Relaxed structures from a DFT study of Li on Al's site in InAl7N8 (Cm)

They can include metastable forms and reference structures, such as a clean host or a free molecule. Learned potentials proposed many of the starting structures, and made any amorphous part.

A periodic cell (Al27In4LiN32, charge -1, atomic moments summing to 0.7 μB), relaxed in r2SCAN with forces of up to 0.12 eV/Å left:
64
Lattice="-5.0701 6.3149 5.4776 5.0701 6.3149 -5.4776 -5.1002 6.3149 -5.4806" pbc="T T T"
Al -0.029 11.042 -8.202
N -0.739 9.474 -7.461
Al -2.64 9.496 -7.302
Al -2.524 12.63 -7.3
N -0.61 12.623 -7.289
Al -2.631 15.792 -7.297
N 1.93 6.311 -5.464
In -4.999 6.375 -5.458
In -0.093 9.453 -5.487
N 2.057 9.461 -5.468
N -3.218 9.624 -5.539
In -5.086 12.616 -5.476
N -2.979 12.663 -5.468
Al -5.084 9.493 -5.447
Al -0.033 12.622 -5.44
Al -5.117 15.797 -5.442
N -3.17 15.776 -5.442
N -0.536 7.716 -4.468
Al 2.53 7.89 -4.524
N -5.754 8.024 -4.458
Li -2.623 7.958 -4.497
N -5.784 10.938 -4.463
Al -2.567 11.052 -4.543
N -0.678 11.161 -4.457
Al -2.54 14.214 -4.519
N -5.749 14.321 -4.472
N -5.723 17.289 -4.48
N -3.185 4.718 -2.708
Al -0.011 4.745 -2.722
N 1.903 4.777 -2.742
Al -5.079 7.92 -2.707
Al -0.037 7.857 -2.696
N 1.892 7.879 -2.709
Al -5.099 11.022 -2.734
N -3.182 11.04 -2.714
Al -0.021 11.07 -2.715
Al -5.095 14.227 -2.731
N -3.181 14.225 -2.713
N -3.23 7.92 -2.553
N -5.821 9.481 -1.953
N -0.724 6.293 -1.946
Al -7.567 12.625 -1.858
N -0.699 12.633 -1.933
Al -2.518 3.159 -1.818
N -0.602 3.153 -1.817
Al -2.621 6.337 -1.821
Al -2.51 9.455 -1.823
N -0.577 9.472 -1.813
N -5.649 12.625 -1.846
Al -2.594 12.628 -1.824
N -7.984 12.513 -0.064
In -5.039 9.445 -0.021
N -2.934 9.494 0.032
Al -5.102 12.577 0.01
N -3.157 6.3 0.052
Al -2.509 11.073 0.95
Al -2.556 4.722 0.954
N -5.732 7.777 1.017
Al -2.529 7.897 0.952
Al -7.588 11.032 0.966
N -5.715 11.121 1.012
N -3.183 4.744 2.756
Al -5.085 7.878 2.762
N -3.169 7.881 2.759

A periodic cell (Al27In4LiN32, charge +1, atomic moments summing to 0.7 μB), relaxed in r2SCAN with forces of up to 0.33 eV/Å left:
64
Lattice="-5.0701 6.3149 5.4776 5.0701 6.3149 -5.4776 -5.1002 6.3149 -5.4806" pbc="T T T"
Al -0.021 11.055 -8.174
N -0.74 9.457 -7.455
Al -2.649 9.518 -7.313
Al -2.518 12.622 -7.277
N -0.619 12.623 -7.269
Al -2.611 15.84 -7.276
N -3.249 9.697 -5.557
N 1.876 6.341 -5.454
In -0.232 9.361 -5.454
In -5.112 12.595 -5.454
N -3.005 12.702 -5.464
In -4.923 6.419 -5.431
N -2.578 6.434 -5.441
N 1.944 9.43 -5.432
Al -0.029 12.599 -5.433
Al -5.108 15.841 -5.401
N -3.16 15.848 -5.431
N -1.414 7.249 -5.021
Al 2.531 7.896 -4.521
N -5.839 10.921 -4.485
Al -2.581 11.098 -4.539
Al -2.543 14.238 -4.512
N -5.737 14.34 -4.49
N -5.694 17.348 -4.471
N -5.749 8.039 -4.45
Li -2.909 8.202 -4.369
N -0.684 11.117 -4.438
Al -5.088 10.987 -2.782
Al -5.068 14.228 -2.76
N -3.177 4.742 -2.701
Al 0.011 4.737 -2.721
N 1.914 4.798 -2.738
Al -5.103 7.92 -2.676
N 1.884 7.905 -2.705
N -3.172 11.054 -2.712
Al -0.021 11.094 -2.691
N -3.169 14.24 -2.71
N -3.261 7.949 -2.503
Al 0.06 7.899 -2.403
N -0.726 6.322 -1.992
N -5.824 9.488 -1.942
N -5.616 12.594 -1.948
N -0.67 12.648 -1.88
Al -7.503 12.662 -1.932
Al -2.549 3.164 -1.796
N -0.629 3.167 -1.81
Al -2.64 6.36 -1.811
Al -2.524 9.484 -1.8
N -0.585 9.503 -1.791
Al -2.586 12.649 -1.821
Al -5.08 12.398 -0.133
Al -0.012 3.198 0.012
In -5.007 9.375 -0.022
N -2.911 9.52 0.049
N -3.156 6.308 0.061
Al -2.612 4.72 0.965
N -5.739 7.742 1.034
Al -2.518 7.914 0.953
Al -7.516 11.015 1.021
N -5.663 11.061 1.01
Al -2.506 11.1 0.962
N -3.189 4.785 2.806
Al -5.09 7.893 2.774
N -3.167 7.898 2.768

A periodic cell (Al27In4LiN32, charge +3, atomic moments summing to 0.5 μB), relaxed in r2SCAN with forces of up to 0.18 eV/Å left:
64
Lattice="-5.0701 6.3149 5.4776 5.0701 6.3149 -5.4776 -5.1002 6.3149 -5.4806" pbc="T T T"
Al 0.011 11.047 -8.168
Al -2.509 9.466 -7.613
N -0.677 9.443 -7.371
Al 2.519 9.469 -7.362
Al -2.46 12.609 -7.286
N -0.57 12.616 -7.272
In -4.964 6.329 -5.453
N 1.928 6.313 -5.451
N -3.264 9.426 -5.463
N 2.154 9.44 -5.469
N -2.983 12.624 -5.475
N -3.153 15.76 -5.453
In -0.014 9.274 -5.377
Al -5.097 15.812 -5.394
N -2.652 8.616 -4.9
Al 2.53 7.846 -4.485
N -5.787 10.95 -4.484
N -0.595 11.081 -4.466
Al -2.537 14.223 -4.533
N -5.742 14.316 -4.477
N -5.772 7.958 -4.44
N -5.725 17.276 -4.428
Al -2.402 11.324 -4.339
Li -2.022 7.14 -4.016
Al -5.081 10.998 -2.764
N -3.16 4.73 -2.724
Al -0.002 4.765 -2.743
N 1.916 4.765 -2.718
Al -5.066 7.905 -2.706
N 1.944 7.873 -2.682
N -3.163 11.049 -2.692
Al 0.032 11.076 -2.68
Al -5.065 14.205 -2.749
N -3.171 14.209 -2.729
N -3.203 7.915 -2.566
Al 0.125 7.939 -2.45
N -0.72 6.366 -2.043
N -5.773 9.477 -1.956
N -0.611 3.17 -1.857
N -5.635 12.611 -1.887
N -0.684 12.626 -1.925
Al -2.638 6.309 -1.776
Al -7.637 9.502 -1.807
Al -2.496 9.462 -1.802
N -0.568 9.504 -1.777
Al -7.559 12.619 -1.842
Al -2.552 12.661 -1.802
Al -4.991 12.416 -0.161
Al -0.527 3.127 0.001
Al -5.059 6.29 0.027
In 0 6.297 -0.013
In -5.052 9.424 0
N -2.946 9.492 0.036
N -7.96 12.555 -0.049
N -3.137 6.297 0.052
Al -2.52 7.881 0.919
Al -7.613 11.01 0.927
Al -2.486 11.063 0.94
Al -2.583 4.747 0.986
N -5.734 7.738 1.016
N -5.716 11.2 0.996
N -3.16 7.868 2.744
N -3.153 4.742 2.773
Al -5.082 7.861 2.757

A periodic cell (Al27In4LiN32, charge -2), relaxed in r2SCAN with forces of up to 0.21 eV/Å left:
64
Lattice="-5.0701 6.3149 5.4776 5.0701 6.3149 -5.4776 -5.1002 6.3149 -5.4806" pbc="T T T"
Al -0.044 11.043 -8.185
N -0.738 9.446 -7.462
Al -2.62 9.479 -7.311
Al -2.471 12.637 -7.302
Al -2.622 15.789 -7.311
N -0.622 12.495 -7.209
N -2.964 6.31 -5.475
Al -0.036 6.304 -5.454
N 1.908 6.31 -5.45
N -3.157 9.483 -5.46
In -0.03 9.492 -5.499
N 2.076 9.493 -5.474
N -2.985 12.639 -5.459
In -5.088 6.353 -5.428
Al -5.124 9.464 -5.431
Al -0.047 12.612 -5.449
Al -5.121 15.795 -5.436
N -3.181 15.783 -5.438
N -5.803 8.037 -4.55
N -0.654 7.78 -4.495
Al -2.551 7.894 -4.496
Al 2.549 7.909 -4.513
N -5.756 10.96 -4.481
Al -2.554 11.058 -4.514
Al -2.542 14.21 -4.52
N -5.759 14.32 -4.472
N -5.76 17.253 -4.463
N -0.682 11.155 -4.429
N -3.185 4.713 -2.722
Al -0.015 4.751 -2.739
N 1.893 4.755 -2.716
Li -5.097 7.919 -2.716
N -3.047 7.923 -2.715
Al -0.056 7.874 -2.73
N 1.867 7.871 -2.706
Al -5.116 11.019 -2.724
N -3.189 11.046 -2.707
Al -0.024 11.074 -2.7
Al -5.098 14.22 -2.733
N -3.18 14.229 -2.707
N -0.721 6.293 -1.968
N -5.876 9.575 -1.946
N -0.713 12.63 -1.938
Al -2.498 3.169 -1.818
N -0.579 3.17 -1.829
Al -2.634 6.344 -1.846
Al -2.508 9.455 -1.836
N -0.569 9.485 -1.796
Al -7.583 12.623 -1.827
N -5.662 12.65 -1.831
Al -2.598 12.63 -1.814
In -5.082 9.437 -0.079
N -3.15 6.319 0.035
In 0.012 6.321 -0.026
N -2.961 9.475 0.012
Al -2.536 4.741 0.957
N -5.735 7.777 1.024
Al -2.54 7.896 0.953
Al -7.605 11.047 0.951
N -5.727 11.143 0.999
Al -2.539 11.052 0.956
N -3.195 4.769 2.757
Al -5.094 7.876 2.768
N -3.177 7.877 2.768

A periodic cell (Al27In4LiN32), relaxed in r2SCAN with forces of up to 0.51 eV/Å left:
64
Lattice="-5.0701 6.3149 5.4776 5.0701 6.3149 -5.4776 -5.1002 6.3149 -5.4806" pbc="T T T"
Al -0.038 10.985 -8.16
N -0.735 9.402 -7.427
Al -2.723 15.733 -7.397
Al -2.618 9.454 -7.298
Al -2.489 12.584 -7.287
N -0.633 12.428 -7.18
Al -0.005 6.294 -5.462
In -0.027 9.513 -5.472
N 2.089 9.496 -5.455
N -2.98 12.633 -5.452
N -3.114 15.782 -5.495
N -3.011 6.338 -5.442
N 1.964 6.351 -5.413
N -3.171 9.479 -5.432
Al -5.109 9.605 -5.395
Al -0.043 12.586 -5.426
Al -5.094 15.827 -5.441
In -5.12 6.465 -5.27
N -5.753 11.105 -4.551
N -0.631 7.768 -4.518
Al -2.51 7.902 -4.491
Al -2.549 11.067 -4.5
Al -2.533 14.199 -4.522
N -5.757 14.367 -4.473
N -5.753 17.289 -4.45
Al 2.433 7.958 -4.419
N -0.68 11.164 -4.372
N -5.892 8.449 -4.002
Al -0.007 4.693 -2.761
Al -5.09 11.051 -2.848
N -3.177 4.683 -2.732
N 1.892 4.714 -2.72
Al -0.11 7.846 -2.735
N 1.793 7.81 -2.668
N -2.97 7.901 -2.7
N -3.188 11.041 -2.689
Al -5.103 14.189 -2.728
N -3.181 14.211 -2.71
Li -4.875 7.625 -2.56
N -5.926 9.304 -2.553
Al -0.013 11.094 -2.645
N -0.718 6.238 -2.014
Al -2.51 3.147 -1.809
N -0.584 3.131 -1.765
Al -2.597 6.297 -1.84
Al -2.471 9.454 -1.836
N -0.548 9.486 -1.786
Al -7.612 12.623 -1.81
N -5.676 12.561 -1.823
Al -2.589 12.64 -1.793
N -0.689 12.679 -1.827
In -5.103 9.36 -0.227
In 0.034 6.424 -0.095
N -3.159 6.325 0.024
N -2.996 9.478 -0.018
Al -2.529 4.78 0.946
Al -2.545 7.9 0.945
Al -7.606 11.044 0.94
N -5.709 11.075 0.911
N -5.723 7.785 1.009
Al -2.546 11.041 0.961
N -3.178 4.762 2.766
Al -5.072 7.885 2.773
N -3.167 7.865 2.766

A periodic cell (Al27In4LiN32, atomic moments summing to 1.4 μB), relaxed in r2SCAN with forces of up to 0.26 eV/Å left:
64
Lattice="-5.0701 6.3149 5.4776 5.0701 6.3149 -5.4776 -5.1002 6.3149 -5.4806" pbc="T T T"
Al -0.047 11.015 -8.182
N -0.742 9.438 -7.441
Al -2.624 9.476 -7.314
Al -2.48 12.619 -7.3
Al -2.67 15.782 -7.321
N -0.605 12.49 -7.203
N -2.982 6.314 -5.474
Al -0.034 6.312 -5.456
Al -5.116 9.514 -5.46
N -3.166 9.487 -5.458
In -0.02 9.502 -5.491
N 2.087 9.485 -5.469
N -2.989 12.635 -5.47
N -3.17 15.785 -5.454
In -5.091 6.345 -5.417
N 1.914 6.322 -5.445
Al -0.047 12.604 -5.428
Al -5.119 15.796 -5.429
Al -2.537 7.902 -4.567
N -0.654 7.789 -4.48
Al 2.518 7.913 -4.506
N -5.792 8.078 -4.521
N -5.754 10.981 -4.498
Al -2.549 11.062 -4.522
Al -2.55 14.206 -4.522
N -5.757 14.323 -4.471
N -5.762 17.259 -4.458
N -0.679 11.153 -4.418
Al -5.095 11.07 -2.767
N -3.191 4.699 -2.728
Al -0.025 4.745 -2.748
N 1.886 4.755 -2.715
Li -5.124 7.816 -2.679
N -2.971 7.909 -2.718
Al -0.023 7.874 -2.729
N 1.891 7.861 -2.704
N -3.187 11.043 -2.711
Al -0.019 11.08 -2.695
Al -5.102 14.219 -2.729
N -3.188 14.223 -2.714
N -0.738 6.31 -1.986
N -5.871 9.59 -1.971
N -0.713 12.642 -1.918
Al -2.507 3.153 -1.824
N -0.587 3.169 -1.83
Al -2.642 6.273 -1.808
Al -2.479 9.51 -1.807
N -0.561 9.474 -1.801
Al -7.595 12.632 -1.83
N -5.672 12.635 -1.822
Al -2.604 12.641 -1.814
In -5.076 9.424 -0.053
N -3.158 6.318 0.042
In 0.009 6.344 -0.039
N -2.971 9.475 0.01
Al -7.617 11.045 0.945
Al -2.535 4.744 0.957
N -5.742 7.776 1.02
Al -2.538 7.895 0.961
N -5.734 11.139 0.976
Al -2.543 11.056 0.96
N -3.184 4.764 2.764
Al -5.092 7.881 2.763
N -3.181 7.879 2.767

A periodic cell (Al27In4LiN32, charge +2), relaxed in r2SCAN with forces of up to 0.81 eV/Å left:
64
Lattice="-5.0701 6.3149 5.4776 5.0701 6.3149 -5.4776 -5.1002 6.3149 -5.4806" pbc="T T T"
Al -0.03 11.009 -8.149
N -0.723 9.422 -7.427
Al -2.605 9.45 -7.309
Al -2.499 12.578 -7.278
Al -2.847 15.701 -7.335
N -0.642 12.47 -7.206
N -2.984 6.337 -5.454
In -0.003 9.503 -5.487
Al -5.055 9.641 -5.468
Al -0.035 12.596 -5.451
N -3.134 15.785 -5.459
N 1.954 6.318 -5.428
N -3.164 9.477 -5.441
N 2.152 9.455 -5.422
N -2.969 12.628 -5.445
Al -5.112 15.805 -5.427
N -5.729 11.093 -4.554
N -0.625 7.773 -4.521
Al -2.511 7.909 -4.499
Al -2.523 11.063 -4.514
Al -2.545 14.192 -4.511
N -5.757 14.363 -4.457
Al 2.311 7.874 -4.408
N -0.655 11.159 -4.417
N -5.753 17.288 -4.439
N -6.051 8.627 -3.88
Al -5.033 11.114 -2.861
N -6.054 9.303 -2.752
N -3.18 4.682 -2.707
Al -0.007 4.731 -2.726
N 1.887 4.712 -2.714
Al -0.143 7.84 -2.727
N -2.987 7.908 -2.711
N -3.172 11.033 -2.701
Al -0.005 11.066 -2.705
Al -5.089 14.212 -2.722
N -3.176 14.215 -2.701
N 1.751 7.786 -2.645
Li -4.84 7.619 -2.523
N -0.736 6.252 -1.987
N -0.703 12.651 -1.913
Al -2.493 3.138 -1.808
N -0.569 3.134 -1.782
Al -2.602 6.299 -1.832
Al -2.47 9.456 -1.845
N -0.537 9.493 -1.786
Al -7.574 12.621 -1.832
N -5.655 12.568 -1.83
Al -2.599 12.637 -1.81
In 0.047 6.442 -0.086
N -3.158 6.319 0.026
N -2.964 9.48 -0.017
In -10.127 12.59 0
Al -5.088 12.615 0.01
In -5.029 9.436 0.056
Al -2.517 4.783 0.935
Al -2.528 7.876 0.947
N -5.734 7.773 1.011
Al -7.619 11.043 0.974
N -5.736 11.133 0.963
Al -2.535 11.052 0.982
N -3.145 4.737 2.767
Al -5.059 7.878 2.775
N -3.16 7.855 2.761

A periodic cell (Al27In4LiN32, charge +2, atomic moments summing to 1.3 μB), relaxed in r2SCAN with forces of up to 0.75 eV/Å left:
64
Lattice="-5.0701 6.3149 5.4776 5.0701 6.3149 -5.4776 -5.1002 6.3149 -5.4806" pbc="T T T"
Al -0.034 11.005 -8.154
N -0.731 9.418 -7.438
Al -2.607 9.452 -7.322
Al -2.49 12.579 -7.281
Al -2.914 15.746 -7.324
N -0.641 12.446 -7.19
N -2.984 6.335 -5.456
In -0.016 9.519 -5.498
Al -5.044 9.677 -5.511
N -2.982 12.628 -5.45
N -3.148 15.787 -5.455
N 1.954 6.326 -5.431
N -3.171 9.473 -5.443
N 2.131 9.461 -5.441
Al -0.039 12.595 -5.445
Al -5.123 15.804 -5.415
N -0.612 7.773 -4.528
Al -2.502 7.902 -4.498
N -5.743 11.064 -4.541
Al -2.532 11.066 -4.513
Al -2.544 14.192 -4.517
N -5.767 14.351 -4.461
Al 2.271 7.904 -4.443
N -0.671 11.161 -4.41
N -5.762 17.287 -4.442
N -5.924 8.615 -3.712
Al -0.004 4.718 -2.761
Al -5.044 11.134 -2.849
N -3.179 4.684 -2.717
N 1.886 4.718 -2.718
Al -0.144 7.835 -2.732
N 1.784 7.812 -2.661
N -2.944 7.901 -2.707
N -3.182 11.034 -2.699
Al -0.017 11.086 -2.702
Al -5.096 14.211 -2.728
N -3.184 14.214 -2.709
N -5.925 9.276 -2.586
Li -4.797 7.581 -2.491
N -0.716 6.237 -1.996
N -0.708 12.664 -1.903
Al -2.507 3.141 -1.816
N -0.579 3.136 -1.79
Al -2.586 6.29 -1.834
Al -2.462 9.453 -1.841
N -0.514 9.494 -1.786
Al -7.59 12.63 -1.836
N -5.667 12.576 -1.833
Al -2.601 12.644 -1.813
In 0.035 6.429 -0.083
In -5.057 9.407 -0.055
N -3.154 6.312 0.024
N -2.973 9.48 -0.021
In -10.129 12.601 0.018
Al -5.094 12.606 0.004
Al -2.531 4.769 0.938
Al -2.543 7.882 0.942
N -5.727 11.106 0.931
N -5.735 7.779 1.003
Al -7.611 11.042 0.968
Al -2.546 11.047 0.976
N -3.168 4.754 2.764
Al -5.067 7.884 2.759
N -3.169 7.862 2.757

A periodic cell (Al27In4LiN32, charge +4), relaxed in r2SCAN with forces of up to 0.57 eV/Å left:
64
Lattice="-5.0701 6.3149 5.4776 5.0701 6.3149 -5.4776 -5.1002 6.3149 -5.4806" pbc="T T T"
In -0.039 12.633 -10.916
Al -0.041 11.019 -8.248
N -0.658 12.814 -7.457
N -0.758 9.55 -7.389
Al -2.649 9.47 -7.286
Al -2.706 12.627 -7.32
Al -3.361 15.788 -7.267
N -3.015 6.325 -5.453
In 0.066 9.502 -5.474
N -2.991 12.622 -5.471
Al -0.014 6.308 -5.449
N 1.922 6.306 -5.431
N -3.236 9.447 -5.396
N 2.208 9.432 -5.42
N -3.217 15.785 -5.41
Al -5.163 15.784 -5.33
Al -2.532 11.047 -4.555
N -0.611 7.788 -4.541
Al -2.465 7.866 -4.543
N -0.671 11.204 -4.507
Al -2.574 14.212 -4.52
N -5.798 17.267 -4.461
Al 2.398 7.846 -4.433
N -5.735 10.903 -4.36
N -5.784 14.294 -4.429
N -5.79 7.839 -3.956
Li -4.283 9.072 -3.246
Al -0.032 4.708 -2.753
Al -0.189 7.81 -2.758
Al -0.042 11.188 -2.763
Al -4.949 11.471 -2.836
N -3.224 4.738 -2.7
N 1.865 4.73 -2.713
N 1.756 7.855 -2.682
N -2.822 7.963 -2.709
N -3.17 11.012 -2.687
N -3.213 14.231 -2.704
Al -5.125 14.319 -2.687
N -5.473 7.66 -2.647
N -0.717 6.225 -1.953
N -0.727 12.691 -1.919
N -0.607 3.146 -1.803
Al -2.524 3.162 -1.816
Al -2.596 6.326 -1.831
Al -2.334 9.482 -1.77
N -0.386 9.527 -1.781
Al -7.631 12.652 -1.808
N -5.702 12.71 -1.783
Al -2.588 12.685 -1.777
Al -0.041 3.247 -0.019
N -3.157 6.297 0.026
In -0.017 6.331 -0.023
Al -5.074 6.371 0.049
In -5.045 9.462 -0.048
N -2.954 9.466 -0.01
N -5.757 11.125 0.943
Al -2.537 4.725 0.998
N -5.755 7.825 0.973
Al -2.558 7.873 0.972
Al -7.648 11.054 0.955
Al -2.562 11.051 0.972
N -3.195 4.777 2.779
Al -5.087 7.907 2.752
N -3.19 7.887 2.772

A periodic cell (Al27In4LiN32, charge -1, atomic moments summing to 0.7 μB), relaxed in r2SCAN with forces of up to 0.14 eV/Å left:
64
Lattice="-5.0701 6.3149 5.4776 5.0701 6.3149 -5.4776 -5.1002 6.3149 -5.4806" pbc="T T T"
Al -0.043 11.033 -8.176
N -0.737 9.439 -7.448
Al -2.619 9.475 -7.311
Al -2.482 12.618 -7.295
Al -2.683 15.783 -7.322
N -0.63 12.489 -7.207
N -2.974 6.322 -5.467
Al -0.031 6.309 -5.457
N -3.162 9.482 -5.457
In -0.03 9.499 -5.489
N 2.075 9.496 -5.472
N -2.993 12.635 -5.458
N 1.914 6.315 -5.448
In -5.085 6.36 -5.398
Al -5.114 9.505 -5.448
Al -0.047 12.603 -5.448
Al -5.119 15.801 -5.431
N -3.169 15.786 -5.444
N -0.643 7.781 -4.496
Al -2.533 7.902 -4.495
Al 2.502 7.918 -4.506
N -5.823 8.08 -4.525
N -5.756 10.976 -4.493
Al -2.55 11.059 -4.516
Al -2.546 14.204 -4.521
N -5.756 14.324 -4.471
N -5.757 17.263 -4.458
N -0.68 11.159 -4.416
Al -5.094 11.052 -2.764
N -3.185 4.711 -2.723
Al -0.015 4.739 -2.747
N 1.889 4.744 -2.722
Li -5.038 7.82 -2.68
N -3.035 7.924 -2.714
Al -0.057 7.867 -2.729
N 1.868 7.862 -2.703
N -3.184 11.043 -2.705
Al -0.021 11.082 -2.69
Al -5.1 14.218 -2.73
N -3.183 14.225 -2.709
N -0.718 6.283 -1.981
N -5.898 9.586 -1.977
N -0.709 12.646 -1.91
Al -2.507 3.166 -1.819
N -0.584 3.161 -1.826
Al -2.625 6.337 -1.847
Al -2.487 9.454 -1.838
N -0.554 9.486 -1.794
Al -7.593 12.632 -1.824
N -5.669 12.63 -1.828
Al -2.6 12.635 -1.812
In -5.071 9.414 -0.08
N -3.154 6.321 0.031
In 0.009 6.337 -0.041
N -2.965 9.475 0.003
Al -2.537 4.751 0.949
Al -2.537 7.895 0.949
N -5.738 7.775 1.018
Al -7.614 11.052 0.952
N -5.728 11.129 0.972
Al -2.538 11.051 0.956
N -3.189 4.773 2.759
Al -5.089 7.879 2.762
N -3.176 7.878 2.763

A periodic cell (Al27In4LiN32, charge +1, atomic moments summing to 0.7 μB), relaxed in r2SCAN with forces of up to 0.39 eV/Å left:
64
Lattice="-5.0701 6.3149 5.4776 5.0701 6.3149 -5.4776 -5.1002 6.3149 -5.4806" pbc="T T T"
Al -0.031 10.99 -8.153
N -0.726 9.406 -7.423
Al -2.772 15.716 -7.369
Al -2.608 9.447 -7.299
Al -2.492 12.574 -7.277
N -0.635 12.443 -7.192
Al -0.002 6.298 -5.458
In -0.008 9.505 -5.475
N -3.116 15.781 -5.481
N -2.997 6.335 -5.444
N 1.972 6.338 -5.412
In -5.091 6.357 -5.386
N -3.164 9.469 -5.432
N 2.126 9.473 -5.438
Al -5.075 9.63 -5.422
N -2.975 12.625 -5.445
Al -0.039 12.585 -5.437
Al -5.094 15.811 -5.438
N -5.739 11.106 -4.551
N -0.621 7.769 -4.514
Al -2.5 7.902 -4.492
Al -2.538 11.061 -4.503
Al -2.537 14.192 -4.517
N -5.758 14.365 -4.465
Al 2.384 7.922 -4.401
N -0.669 11.157 -4.39
N -5.753 17.282 -4.445
N -5.955 8.565 -3.891
Al -5.062 11.08 -2.851
N -3.176 4.676 -2.719
Al -0.002 4.703 -2.742
N 1.894 4.706 -2.714
Al -0.119 7.837 -2.726
N -2.977 7.898 -2.703
N -3.179 11.031 -2.689
Al -0.004 11.075 -2.672
Al -5.094 14.195 -2.725
N -3.176 14.207 -2.705
N 1.78 7.793 -2.65
N -5.97 9.295 -2.637
Li -4.853 7.611 -2.538
N -0.725 6.237 -2.002
N -0.695 12.665 -1.876
Al -2.498 3.136 -1.806
N -0.572 3.123 -1.767
Al -2.597 6.29 -1.833
Al -2.466 9.45 -1.838
N -0.541 9.484 -1.786
Al -7.591 12.618 -1.82
N -5.662 12.563 -1.819
Al -2.594 12.634 -1.8
In 0.04 6.432 -0.093
In -5.082 9.397 -0.118
N -3.158 6.316 0.027
N -2.986 9.473 -0.018
Al -2.518 4.777 0.947
Al -2.539 7.885 0.947
N -5.717 11.098 0.935
N -5.725 7.78 1.003
Al -7.609 11.038 0.959
Al -2.544 11.038 0.973
N -3.161 4.749 2.77
Al -5.061 7.883 2.765
N -3.161 7.856 2.766

A periodic cell (Al27In4LiN32, charge +3, atomic moments summing to 0.6 μB), relaxed in r2SCAN with forces of up to 0.41 eV/Å left:
64
Lattice="-5.0701 6.3149 5.4776 5.0701 6.3149 -5.4776 -5.1002 6.3149 -5.4806" pbc="T T T"
In -0.033 12.627 -10.944
Al -0.04 11.015 -8.247
N -0.71 12.788 -7.472
N -0.753 9.538 -7.397
Al -2.646 9.471 -7.289
Al -2.716 12.627 -7.319
Al -3.355 15.799 -7.256
In 0.064 9.512 -5.473
N -2.988 12.635 -5.467
N -3.01 6.333 -5.448
Al -0.017 6.297 -5.438
N 1.92 6.301 -5.442
N 2.201 9.436 -5.417
N -3.218 9.455 -5.396
In -5.111 12.625 -5.448
N -3.232 15.798 -5.394
Al -5.172 15.792 -5.329
N -0.592 7.791 -4.54
Al -2.444 7.877 -4.54
Al -2.535 11.065 -4.541
N -0.666 11.222 -4.513
Al -2.551 14.229 -4.526
N -5.803 17.283 -4.459
Al 2.385 7.839 -4.434
N -5.797 14.302 -4.432
N -5.733 10.879 -4.329
N -5.834 7.804 -3.98
Li -4.295 8.979 -3.163
Al -0.032 4.699 -2.757
Al -0.037 11.2 -2.767
N -3.221 4.749 -2.692
N 1.863 4.727 -2.71
N -5.435 7.587 -2.7
Al -0.218 7.814 -2.737
N 1.746 7.862 -2.677
N -2.737 7.974 -2.705
N -3.147 11.034 -2.696
Al -5.001 11.312 -2.703
N -3.204 14.249 -2.709
Al -5.119 14.295 -2.698
N -0.692 6.212 -1.919
N -0.727 12.714 -1.942
N -0.602 3.142 -1.782
Al -2.518 3.168 -1.809
Al -2.571 6.337 -1.821
Al -2.338 9.507 -1.757
N -0.383 9.549 -1.777
Al -7.62 12.659 -1.805
N -5.695 12.714 -1.78
Al -2.597 12.689 -1.796
In -5.125 9.504 -0.288
Al -0.026 3.231 0.006
N -3.157 6.303 0.027
Al -5.077 6.398 0.037
N -2.978 9.474 -0.004
N -5.731 7.883 0.93
Al -2.53 4.727 1.001
Al -2.578 7.898 0.965
Al -2.581 11.039 0.968
Al -7.63 11.058 0.964
N -5.749 11.115 0.96
Al -5.089 7.934 2.712
N -3.195 4.789 2.778
N -3.191 7.89 2.775

A periodic cell (Al27In4LiN32, charge +4), relaxed in r2SCAN with forces of up to 0.44 eV/Å left:
64
Lattice="-5.0701 6.3149 5.4776 5.0701 6.3149 -5.4776 -5.1002 6.3149 -5.4806" pbc="T T T"
Al 0.061 10.779 -8.331
N -0.751 9.453 -7.408
Al -2.643 9.462 -7.31
N -0.634 12.622 -7.291
Al -2.643 15.797 -7.309
N -1.759 12.625 -6.988
In 5.057 6.315 -5.476
In 0.023 9.458 -5.479
Al -0.035 6.315 -5.417
N 1.906 6.315 -5.43
N -3.194 9.453 -5.443
N 2.109 9.485 -5.44
N -3.194 15.806 -5.442
Al -2.554 7.841 -4.548
N -0.705 7.796 -4.473
Al 2.51 7.886 -4.498
N -5.775 8.004 -4.47
N -5.775 17.256 -4.47
N -5.719 10.912 -4.429
N -0.722 11.156 -4.441
N -5.718 14.347 -4.429
Al -2.489 10.712 -4.31
Al -2.489 14.548 -4.31
Al -5.008 8.168 -2.855
N 1.814 4.602 -2.776
Al -0.062 4.668 -2.754
Al -0.062 7.963 -2.755
N 1.813 8.029 -2.776
N -3.178 4.724 -2.704
N -3.178 7.905 -2.703
N -3.213 11.022 -2.661
Al -5.123 11.07 -2.666
Al -0.021 11.066 -2.652
Al -5.122 14.19 -2.666
N -3.213 14.238 -2.661
Li 1.561 6.316 -2.055
N -0.627 6.315 -1.978
N -0.737 12.63 -1.952
N -5.821 9.491 -1.93
N -0.624 3.142 -1.797
Al -2.589 6.314 -1.838
N -0.624 9.488 -1.797
Al -7.601 12.629 -1.815
N -5.68 12.63 -1.787
Al -2.608 12.63 -1.779
Al -2.509 3.171 -1.749
Al -2.509 9.459 -1.749
Al -0.04 3.147 0.013
In -0.245 6.314 0.033
In -5.048 9.487 -0.002
N -2.961 9.46 0.038
Al -0.04 9.483 0.013
N -8.085 12.63 -0.004
N -3.105 6.315 0.05
Al -4.957 6.315 0.382
Al -7.624 11.104 0.929
Al -2.529 4.686 1.019
N -5.792 7.788 1.036
Al -2.528 7.943 1.019
N -5.774 11.149 1.005
Al -2.559 11.06 0.98
N -3.192 4.773 2.78
Al -5.091 7.879 2.825
N -3.191 7.857 2.781
